{"compound": "triclinic Zn2SSe", "space_group": "P1", "system": "neutral zinc-on-selenium antisite defect (site 2 of 3), supercell size: 36 atoms", "method": "r2SCAN meta-GGA", "remark": "doubtful", "net spin magnetic moment per cell [Bohr magnetons]": 2}
{"compound": "monoclinic Cd5HgSe6", "space_group": "Cm", "system": "substitutional copper impurity at the cadmium site (site 4 of 5), sublattice concentration 1/15", "method": "r2SCAN meta-GGA", "remark": "doubtful", "net spin magnetic moment per cell [Bohr magnetons]": 0.284, "largest local magnetic moment (spin contribution) [Bohr magnetons]": 0.107}
{"compound": "orthorhombic GaAl3P3As", "space_group": "Amm2", "system": "neutral gallium-on-arsenic antisite defect, supercell size: 32 atoms", "method": "mBJ", "remark": "doubtful: the moment doesn't fit the electron count, so bands are partly filled on this k-mesh", "net spin magnetic moment per cell [Bohr magnetons]": 1.333, "largest local magnetic moment (spin contribution) [Bohr magnetons]": 0.248}
{"compound": "Ca3ScCoO6", "space_group": "R-3c", "system": "Zn substituting for Co, 1 in 4", "method": "PBEsol+U", "remark": "doubtful: the run may have ended in a false, metastable or unconverged electronic or spin state", "net spin magnetic moment per cell [Bohr magnetons]": 7.001, "largest local magnetic moment (spin contribution) [Bohr magnetons]": 2.774}
{"compound": "tetragonal K2CuNiF6", "space_group": "I4/mmm", "system": "substitutional strontium impurity at the potassium site, sublattice concentration 1/6", "method": "r2SCAN meta-GGA", "remark": "doubtful: the cells may be in different spin or electronic states, so their differences needn't come from the stated change", "net spin magnetic moment per cell [Bohr magnetons]": 8}
{"compound": "Cs3MnI5", "space_group": "I4/mcm", "system": "Na substituting for Cs (10-fold site), 1 in 12", "method": "r2SCAN meta-GGA", "net spin magnetic moment per cell [Bohr magnetons]": 20, "largest local magnetic moment (spin contribution) [Bohr magnetons]": 4.525}
{"compound": "spinel Sc2MnS4", "system": "neutral scandium-on-manganese antisite defect, supercell size: 28 atoms", "method": "r2SCAN+rVV10", "remark": "not the ground state; doubtful: the moment doesn't fit the electron count, so bands are partly filled on this k-mesh", "net spin magnetic moment per cell [Bohr magnetons]": 14.56, "largest local magnetic moment (spin contribution) [Bohr magnetons]": 4.335}
{"compound": "bridgmanite (magnesium metasilicate)", "space_group": "Pnma", "system": "substitutional bismuth impurity at the magnesium site, sublattice concentration 1/8", "method": "r2SCAN meta-GGA", "net spin magnetic moment per cell [Bohr magnetons]": 1, "largest local magnetic moment (spin contribution) [Bohr magnetons]": 0.214}
{"compound": "MnRh2S4", "space_group": "I41/amd", "system": "Pt substituting for Rh, 1 in 8", "method": "DFT-LDA", "remark": "doubtful", "net spin magnetic moment per cell [Bohr magnetons]": 0.175, "largest local magnetic moment (spin contribution) [Bohr magnetons]": 3.917}
{"compound": "orthorhombic Mo2STe3", "space_group": "Pmm2", "system": "neutral sulfur-on-molybdenum antisite defect (site 1 of 4), supercell size: 24 atoms", "method": "rMS-RPBEl", "remark": "doubtful: the moment doesn't fit the electron count, so bands are partly filled on this k-mesh", "net spin magnetic moment per cell [Bohr magnetons]": 1.128, "largest local magnetic moment (spin contribution) [Bohr magnetons]": 0.831}
{"compound": "2H β-CuCNS", "system": "substitutional oxygen impurity at the nitrogen site, sublattice concentration 1/8", "method": "DFT (PBEsol)", "net spin magnetic moment per cell [Bohr magnetons]": 0.999, "largest local magnetic moment (spin contribution) [Bohr magnetons]": 0.267}
{"compound": "rhombohedral Pb2SeTe", "space_group": "R3m", "system": "substitutional antimony impurity at the selenium site, sublattice concentration 1/7", "method": "MGGAC", "remark": "doubtful", "net spin magnetic moment per cell [Bohr magnetons]": 0.465, "largest local magnetic moment (spin contribution) [Bohr magnetons]": 0.083}